Calculations on Nb on Hf's site next to Sc on Hf's site in monoclinic HfO2 in P21/c (charge -1, spin 1/2, about C1 symmetry, nucleus: Nb with 7 O at 1.96 to 2.28 Å, part of the defect and with the most spin) with DD-PBE0 on HSE06 geometries (remark: not checked against measurements) yield a ⁹³Nb quadrupole coupling constant e²Qq/h of 124 MHz.